DFT results

Crystal; Symmetry; Case; Method; Remark; Calculated E_g [eV]
CuIr; I4_1/amd; on the lattice of IrRh; HSE06 hybrid DFT; -; 0.00
Zn4BeS3Te2; R3m; +2% biaxial strain in the (10-10) plane, other dimensions held; HSE06 hybrid DFT; -; 1.21
Zn2HgCd3Se6; Cm; -; HSE06 hybrid DFT; -; 1.21
TaMg2O3; P-3m1; -; HSE06 hybrid DFT; doubtful: a missing or small moment may come from starting with too little spin, or none; 0.00